Relaxed structures from a DFT study of these cases, among others:
- the reaction 1/2 Cl2(g) → Cl(surface) on initially bare Rh(100), after adsorbing 0.9 Cl per nm²
- the reaction Cl(g) → Cl(surface) on initially bare Rh(100), after adsorbing 0.9 Cl per nm²
- the reaction HCl(g) → Cl(surface) + 1/2 H2(g) on initially bare Rh(100), after adsorbing 0.9 Cl per nm²
- the removal of one surface atom as Rh(g) on initially bare Rh(100), after adsorbing 0.9 Cl per nm²
- the removal of one surface atom as Rh(g) on bare Rh(100)
- the reaction 1/2 Cl2(g) → Cl(surface) on initially bare Rh(100), after adsorbing 3.5 Cl per nm²
- the reaction Cl(g) → Cl(surface) on initially bare Rh(100), after adsorbing 3.5 Cl per nm²
- the reaction HCl(g) → Cl(surface) + 1/2 H2(g) on initially bare Rh(100), after adsorbing 3.5 Cl per nm²

They can include metastable forms and reference structures, such as a clean host or a free molecule. Learned potentials proposed many of the starting structures, and made any amorphous part.

The surface at one coverage (ClRh80), relaxed in r2SCAN+rVV10 with the first 32 atoms held:
81
Lattice="10.7142 0 0 0 10.7142 0 0 0 27" pbc="T T F"
Rh 1.339 1.339 2
Rh 4.018 1.339 2
Rh 6.696 1.339 2
Rh 9.375 1.339 2
Rh 1.339 4.018 2
Rh 4.018 4.018 2
Rh 6.696 4.018 2
Rh 9.375 4.018 2
Rh 1.339 6.696 2
Rh 4.018 6.696 2
Rh 6.696 6.696 2
Rh 9.375 6.696 2
Rh 1.339 9.375 2
Rh 4.018 9.375 2
Rh 6.696 9.375 2
Rh 9.375 9.375 2
Rh 0 0 3.894
Rh 2.679 0 3.894
Rh 5.357 0 3.894
Rh 8.036 0 3.894
Rh 0 2.679 3.894
Rh 2.679 2.679 3.894
Rh 5.357 2.679 3.894
Rh 8.036 2.679 3.894
Rh 0 5.357 3.894
Rh 2.679 5.357 3.894
Rh 5.357 5.357 3.894
Rh 8.036 5.357 3.894
Rh 0 8.036 3.894
Rh 2.679 8.036 3.894
Rh 5.357 8.036 3.894
Rh 8.036 8.036 3.894
Rh 1.342 1.337 5.788
Rh 4.023 1.345 5.781
Rh 6.691 1.345 5.781
Rh 9.372 1.337 5.788
Rh 1.342 4.02 5.788
Rh 4.023 4.012 5.781
Rh 6.691 4.012 5.781
Rh 9.372 4.02 5.788
Rh 1.337 6.698 5.789
Rh 4.016 6.694 5.788
Rh 6.698 6.694 5.788
Rh 9.377 6.698 5.789
Rh 1.337 9.373 5.789
Rh 4.016 9.377 5.788
Rh 6.698 9.377 5.788
Rh 9.377 9.373 5.789
Rh 0 0.006 7.694
Rh 5.357 0.006 7.689
Rh 0 2.679 7.685
Rh 2.684 2.679 7.689
Rh 5.357 2.679 7.694
Rh 8.03 2.679 7.689
Rh 0 5.351 7.694
Rh 2.667 5.369 7.713
Rh 5.357 5.351 7.689
Rh 8.047 5.369 7.713
Rh 0 8.036 7.702
Rh 2.685 8.036 7.694
Rh 5.357 8.036 7.685
Rh 8.029 8.036 7.694
Rh 2.667 10.702 7.713
Rh 8.047 10.702 7.713
Rh 4.021 1.343 9.511
Rh 6.693 1.343 9.511
Rh 1.342 1.361 9.507
Rh 9.372 1.361 9.507
Rh 1.342 3.996 9.507
Rh 4.021 4.014 9.511
Rh 6.693 4.014 9.511
Rh 9.372 3.996 9.507
Rh 1.377 6.659 9.537
Rh 4.04 6.694 9.507
Rh 6.674 6.694 9.507
Rh 9.337 6.659 9.537
Rh 1.377 9.413 9.538
Rh 4.04 9.378 9.507
Rh 6.674 9.378 9.507
Rh 9.337 9.412 9.538
Cl 0.001 8.036 11.122

The surface at one coverage (Cl4Rh80), relaxed in r2SCAN+rVV10 with the first 32 atoms held:
84
Lattice="10.7142 0 0 0 10.7142 0 0 0 27" pbc="T T F"
Rh 1.339 1.339 2
Rh 4.018 1.339 2
Rh 6.696 1.339 2
Rh 9.375 1.339 2
Rh 1.339 4.018 2
Rh 4.018 4.018 2
Rh 6.696 4.018 2
Rh 9.375 4.018 2
Rh 1.339 6.696 2
Rh 4.018 6.696 2
Rh 6.696 6.696 2
Rh 9.375 6.696 2
Rh 1.339 9.375 2
Rh 4.018 9.375 2
Rh 6.696 9.375 2
Rh 9.375 9.375 2
Rh 0 0 3.894
Rh 2.679 0 3.894
Rh 5.357 0 3.894
Rh 8.036 0 3.894
Rh 0 2.679 3.894
Rh 2.679 2.679 3.894
Rh 5.357 2.679 3.894
Rh 8.036 2.679 3.894
Rh 0 5.357 3.894
Rh 2.679 5.357 3.894
Rh 5.357 5.357 3.894
Rh 8.036 5.357 3.894
Rh 0 8.036 3.894
Rh 2.679 8.036 3.894
Rh 5.357 8.036 3.894
Rh 8.036 8.036 3.894
Rh 1.336 1.343 5.786
Rh 4.021 1.343 5.786
Rh 6.693 1.343 5.786
Rh 9.378 1.343 5.786
Rh 1.336 4.014 5.786
Rh 4.021 4.014 5.786
Rh 6.693 4.014 5.786
Rh 9.378 4.014 5.786
Rh 1.336 6.7 5.786
Rh 4.021 6.7 5.786
Rh 6.693 6.7 5.786
Rh 9.378 6.7 5.786
Rh 1.336 9.372 5.786
Rh 4.021 9.372 5.786
Rh 6.693 9.372 5.786
Rh 9.378 9.372 5.786
Rh 0 0 7.677
Rh 5.357 0 7.677
Rh 0 2.679 7.678
Rh 2.678 2.679 7.677
Rh 5.357 2.679 7.678
Rh 8.036 2.679 7.677
Rh 0 5.357 7.677
Rh 5.357 5.357 7.677
Rh 0 8.036 7.678
Rh 2.678 8.036 7.677
Rh 5.357 8.036 7.678
Rh 8.036 8.036 7.677
Rh 2.678 0 7.755
Rh 8.036 0 7.755
Rh 2.678 5.357 7.755
Rh 8.036 5.357 7.755
Rh 1.357 1.322 9.532
Rh 4 1.322 9.532
Rh 6.714 1.322 9.532
Rh 9.357 1.322 9.532
Rh 1.357 4.036 9.531
Rh 4 4.036 9.532
Rh 6.714 4.035 9.531
Rh 9.357 4.036 9.532
Rh 1.357 6.679 9.532
Rh 4 6.679 9.532
Rh 6.714 6.679 9.532
Rh 9.357 6.679 9.532
Rh 1.357 9.393 9.531
Rh 4 9.393 9.532
Rh 6.714 9.393 9.532
Rh 9.357 9.393 9.532
Cl 0 2.678 11.133
Cl 5.357 2.678 11.133
Cl 0 8.035 11.133
Cl 5.357 8.036 11.133

The surface at one coverage (Cl8Rh80, net moment 7.1 μB), relaxed in r2SCAN+rVV10 with the first 32 atoms held:
88
Lattice="10.7142 0 0 0 10.7142 0 0 0 27" pbc="T T F"
Rh 1.339 1.339 2
Rh 4.018 1.339 2
Rh 6.696 1.339 2
Rh 9.375 1.339 2
Rh 1.339 4.018 2
Rh 4.018 4.018 2
Rh 6.696 4.018 2
Rh 9.375 4.018 2
Rh 1.339 6.696 2
Rh 4.018 6.696 2
Rh 6.696 6.696 2
Rh 9.375 6.696 2
Rh 1.339 9.375 2
Rh 4.018 9.375 2
Rh 6.696 9.375 2
Rh 9.375 9.375 2
Rh 0 0 3.894
Rh 2.679 0 3.894
Rh 5.357 0 3.894
Rh 8.036 0 3.894
Rh 0 2.679 3.894
Rh 2.679 2.679 3.894
Rh 5.357 2.679 3.894
Rh 8.036 2.679 3.894
Rh 0 5.357 3.894
Rh 2.679 5.357 3.894
Rh 5.357 5.357 3.894
Rh 8.036 5.357 3.894
Rh 0 8.036 3.894
Rh 2.679 8.036 3.894
Rh 5.357 8.036 3.894
Rh 8.036 8.036 3.894
Rh 1.339 1.339 5.784
Rh 4.018 1.339 5.784
Rh 6.696 1.339 5.784
Rh 9.375 1.339 5.784
Rh 1.339 4.018 5.784
Rh 4.018 4.018 5.784
Rh 6.696 4.018 5.784
Rh 9.375 4.018 5.784
Rh 1.339 6.696 5.784
Rh 4.018 6.696 5.784
Rh 6.696 6.696 5.784
Rh 9.375 6.696 5.784
Rh 1.339 9.375 5.784
Rh 4.018 9.375 5.784
Rh 6.696 9.375 5.784
Rh 9.375 9.375 5.784
Rh 2.678 0 7.638
Rh 8.036 0 7.638
Rh 0 2.679 7.638
Rh 5.357 2.679 7.638
Rh 2.678 5.357 7.638
Rh 8.036 5.357 7.638
Rh 0 8.036 7.638
Rh 5.357 8.036 7.638
Rh 0 0 7.748
Rh 5.357 0 7.748
Rh 2.678 2.679 7.748
Rh 8.036 2.679 7.748
Rh 0 5.357 7.748
Rh 5.357 5.357 7.748
Rh 2.678 8.036 7.748
Rh 8.035 8.036 7.748
Rh 1.339 1.339 9.551
Rh 4.018 1.339 9.551
Rh 6.696 1.339 9.551
Rh 9.375 1.339 9.551
Rh 1.339 4.018 9.551
Rh 4.018 4.018 9.551
Rh 6.696 4.018 9.551
Rh 9.375 4.018 9.551
Rh 1.339 6.696 9.551
Rh 4.018 6.696 9.551
Rh 6.696 6.696 9.551
Rh 9.375 6.696 9.551
Rh 1.339 9.375 9.551
Rh 4.018 9.375 9.551
Rh 6.696 9.375 9.551
Rh 9.375 9.375 9.551
Cl 0.001 0 11.198
Cl 5.358 0 11.198
Cl 2.68 2.679 11.198
Cl 8.037 2.679 11.198
Cl 0.001 5.357 11.198
Cl 5.358 5.357 11.198
Cl 2.68 8.036 11.198
Cl 8.037 8.036 11.198

The surface at one coverage (Cl12Rh80, net moment 8.4 μB), relaxed in r2SCAN+rVV10 with the first 32 atoms held:
92
Lattice="10.7142 0 0 0 10.7142 0 0 0 27" pbc="T T F"
Rh 1.339 1.339 2
Rh 4.018 1.339 2
Rh 6.696 1.339 2
Rh 9.375 1.339 2
Rh 1.339 4.018 2
Rh 4.018 4.018 2
Rh 6.696 4.018 2
Rh 9.375 4.018 2
Rh 1.339 6.696 2
Rh 4.018 6.696 2
Rh 6.696 6.696 2
Rh 9.375 6.696 2
Rh 1.339 9.375 2
Rh 4.018 9.375 2
Rh 6.696 9.375 2
Rh 9.375 9.375 2
Rh 0 0 3.894
Rh 2.679 0 3.894
Rh 5.357 0 3.894
Rh 8.036 0 3.894
Rh 0 2.679 3.894
Rh 2.679 2.679 3.894
Rh 5.357 2.679 3.894
Rh 8.036 2.679 3.894
Rh 0 5.357 3.894
Rh 2.679 5.357 3.894
Rh 5.357 5.357 3.894
Rh 8.036 5.357 3.894
Rh 0 8.036 3.894
Rh 2.679 8.036 3.894
Rh 5.357 8.036 3.894
Rh 8.036 8.036 3.894
Rh 1.341 1.338 5.783
Rh 4.016 1.338 5.783
Rh 6.698 1.338 5.783
Rh 9.374 1.338 5.783
Rh 1.338 4.019 5.783
Rh 4.019 4.019 5.783
Rh 6.695 4.019 5.783
Rh 9.376 4.019 5.782
Rh 1.338 6.695 5.783
Rh 4.019 6.695 5.783
Rh 6.695 6.695 5.783
Rh 9.376 6.695 5.783
Rh 1.341 9.376 5.783
Rh 4.016 9.376 5.783
Rh 6.698 9.376 5.783
Rh 9.374 9.376 5.783
Rh 0 0 7.633
Rh 5.357 0 7.633
Rh 2.679 5.357 7.633
Rh 8.036 5.357 7.633
Rh 2.679 0 7.718
Rh 8.036 0 7.718
Rh 0 2.638 7.694
Rh 5.357 2.638 7.694
Rh 2.678 2.719 7.694
Rh 8.036 2.719 7.694
Rh 0 5.357 7.718
Rh 5.357 5.357 7.718
Rh 2.678 7.996 7.694
Rh 8.036 7.996 7.694
Rh 0 8.076 7.694
Rh 5.357 8.076 7.694
Rh 1.341 1.349 9.563
Rh 4.016 1.349 9.563
Rh 6.698 1.349 9.563
Rh 9.373 1.349 9.563
Rh 1.337 4.008 9.563
Rh 4.02 4.008 9.563
Rh 6.694 4.008 9.563
Rh 9.377 4.008 9.563
Rh 1.337 6.707 9.563
Rh 4.02 6.707 9.563
Rh 6.694 6.707 9.563
Rh 9.377 6.706 9.563
Rh 1.341 9.365 9.563
Rh 4.016 9.365 9.563
Rh 6.698 9.365 9.563
Rh 9.373 9.365 9.563
Cl 2.678 0 11.083
Cl 8.036 0 11.083
Cl 0 5.357 11.083
Cl 5.357 5.358 11.083
Cl 0 1.752 11.495
Cl 5.357 1.752 11.495
Cl 2.679 3.605 11.495
Cl 8.036 3.605 11.495
Cl 2.678 7.109 11.495
Cl 8.036 7.109 11.495
Cl 0 8.962 11.495
Cl 5.357 8.962 11.495

The surface at one coverage (Cl16Rh80, net moment 7.9 μB), relaxed in r2SCAN+rVV10 with the first 32 atoms held:
96
Lattice="10.7142 0 0 0 10.7142 0 0 0 27" pbc="T T F"
Rh 1.339 1.339 2
Rh 4.018 1.339 2
Rh 6.696 1.339 2
Rh 9.375 1.339 2
Rh 1.339 4.018 2
Rh 4.018 4.018 2
Rh 6.696 4.018 2
Rh 9.375 4.018 2
Rh 1.339 6.696 2
Rh 4.018 6.696 2
Rh 6.696 6.696 2
Rh 9.375 6.696 2
Rh 1.339 9.375 2
Rh 4.018 9.375 2
Rh 6.696 9.375 2
Rh 9.375 9.375 2
Rh 0 0 3.894
Rh 2.679 0 3.894
Rh 5.357 0 3.894
Rh 8.036 0 3.894
Rh 0 2.679 3.894
Rh 2.679 2.679 3.894
Rh 5.357 2.679 3.894
Rh 8.036 2.679 3.894
Rh 0 5.357 3.894
Rh 2.679 5.357 3.894
Rh 5.357 5.357 3.894
Rh 8.036 5.357 3.894
Rh 0 8.036 3.894
Rh 2.679 8.036 3.894
Rh 5.357 8.036 3.894
Rh 8.036 8.036 3.894
Rh 1.356 1.337 5.775
Rh 4.032 1.339 5.795
Rh 6.693 1.34 5.783
Rh 9.381 1.35 5.764
Rh 1.342 4.018 5.776
Rh 4.016 4.005 5.788
Rh 6.695 4.025 5.775
Rh 9.373 4.027 5.774
Rh 1.332 6.684 5.777
Rh 4.017 6.689 5.788
Rh 6.692 6.706 5.783
Rh 9.366 6.695 5.774
Rh 1.338 9.364 5.789
Rh 4.028 9.377 5.805
Rh 6.706 9.378 5.793
Rh 9.361 9.369 5.776
Rh 10.709 2.679 7.631
Rh 0.026 0.027 7.652
Rh 5.351 2.645 7.673
Rh 2.688 2.672 7.685
Rh 8.031 2.669 7.7
Rh 5.322 5.331 7.672
Rh 10.708 5.335 7.662
Rh 2.656 5.367 7.693
Rh 8.01 5.397 7.702
Rh 0.009 8.019 7.676
Rh 5.362 8.037 7.738
Rh 2.704 8.05 7.659
Rh 7.994 8.058 7.674
Rh 2.725 10.703 7.723
Rh 5.407 10.713 7.695
Rh 8.046 10.708 7.683
Rh 9.378 9.401 9.44
Rh 1.341 1.331 9.463
Rh 9.395 1.358 9.527
Rh 4.002 3.969 9.535
Rh 6.722 4.02 9.526
Rh 9.284 4.001 9.511
Rh 1.308 6.673 9.533
Rh 4 6.691 9.535
Rh 9.339 6.677 9.541
Rh 1.326 9.413 9.521
Rh 6.754 1.414 9.586
Rh 1.288 3.993 9.574
Rh 6.652 6.697 9.559
Rh 4.095 9.413 9.57
Cl 4.957 0.553 10.687
Cl 2.639 2.569 10.983
Cl 10.671 8.014 11.035
Cl 7.681 9.683 10.955
Cl 5.386 4.276 11.424
Cl 2.607 6.118 11.411
Cl 5.273 7.81 11.419
Cl 10.511 4.197 11.456
Cl 2.572 9.698 11.492
Cl 8.02 6.28 11.617
Cl 10.375 0.834 11.71
Cl 7.487 2.082 11.861
Rh 7.196 8.177 12.739
Rh 8.416 0.224 12.865
Cl 9.181 8.888 13.788
Cl 6.404 10.123 13.8
Cl 6.517 6.806 14.417
Cl 9.017 1.445 14.675

The surface at one coverage (Cl24Rh80, net moment 8.4 μB), relaxed in r2SCAN+rVV10 with the first 32 atoms held:
104
Lattice="10.7142 0 0 0 10.7142 0 0 0 27" pbc="T T F"
Rh 1.339 1.339 2
Rh 4.018 1.339 2
Rh 6.696 1.339 2
Rh 9.375 1.339 2
Rh 1.339 4.018 2
Rh 4.018 4.018 2
Rh 6.696 4.018 2
Rh 9.375 4.018 2
Rh 1.339 6.696 2
Rh 4.018 6.696 2
Rh 6.696 6.696 2
Rh 9.375 6.696 2
Rh 1.339 9.375 2
Rh 4.018 9.375 2
Rh 6.696 9.375 2
Rh 9.375 9.375 2
Rh 0 0 3.894
Rh 2.679 0 3.894
Rh 5.357 0 3.894
Rh 8.036 0 3.894
Rh 0 2.679 3.894
Rh 2.679 2.679 3.894
Rh 5.357 2.679 3.894
Rh 8.036 2.679 3.894
Rh 0 5.357 3.894
Rh 2.679 5.357 3.894
Rh 5.357 5.357 3.894
Rh 8.036 5.357 3.894
Rh 0 8.036 3.894
Rh 2.679 8.036 3.894
Rh 5.357 8.036 3.894
Rh 8.036 8.036 3.894
Rh 1.338 1.334 5.788
Rh 4.018 1.325 5.775
Rh 6.698 1.334 5.788
Rh 9.375 1.34 5.773
Rh 1.345 4.021 5.777
Rh 4.018 4.017 5.776
Rh 6.691 4.021 5.777
Rh 9.375 4.04 5.763
Rh 1.338 6.691 5.788
Rh 4.018 6.682 5.775
Rh 6.698 6.691 5.788
Rh 9.375 6.697 5.773
Rh 1.345 9.379 5.777
Rh 4.018 9.374 5.776
Rh 6.691 9.379 5.777
Rh 9.375 9.397 5.763
Rh 0.008 2.72 7.649
Rh 8.027 2.72 7.649
Rh 0.008 8.077 7.649
Rh 8.027 8.077 7.649
Rh 0.028 0.064 7.707
Rh 8.008 0.064 7.707
Rh 2.681 2.616 7.651
Rh 5.355 2.616 7.651
Rh 2.678 5.349 7.73
Rh 5.358 5.349 7.73
Rh 0.028 5.421 7.707
Rh 8.008 5.421 7.707
Rh 2.681 7.973 7.651
Rh 5.355 7.973 7.651
Rh 2.678 10.706 7.73
Rh 5.358 10.706 7.73
Rh 4.018 3.871 9.388
Rh 4.018 9.228 9.388
Rh 9.375 1.42 9.456
Rh 1.351 3.906 9.461
Rh 6.684 3.906 9.461
Rh 9.375 4.108 9.454
Rh 9.375 6.777 9.456
Rh 1.351 9.263 9.461
Rh 6.684 9.263 9.461
Rh 9.375 9.465 9.454
Cl 0.567 2.021 10.846
Cl 4.018 2.021 10.833
Cl 7.469 2.021 10.846
Cl 0.567 7.378 10.846
Cl 4.018 7.378 10.832
Cl 7.469 7.378 10.846
Cl 2.194 4.726 11.685
Cl 5.842 4.726 11.685
Cl 2.194 10.083 11.685
Cl 5.842 10.083 11.685
Cl 9.375 4.686 11.782
Cl 9.375 10.044 11.782
Rh 4.018 3.47 12.719
Rh 4.018 8.827 12.719
Rh 0.451 3.46 12.79
Rh 7.585 3.46 12.79
Rh 0.451 8.817 12.79
Rh 7.585 8.817 12.79
Cl 2.257 2.294 13.706
Cl 5.778 2.294 13.706
Cl 9.375 2.261 13.725
Cl 9.375 7.619 13.726
Cl 2.257 7.652 13.707
Cl 5.778 7.652 13.707
Cl 0.449 4.901 14.54
Cl 4.018 4.946 14.453
Cl 7.586 4.901 14.54
Cl 0.449 10.258 14.541
Cl 4.018 10.302 14.453
Cl 7.586 10.258 14.541
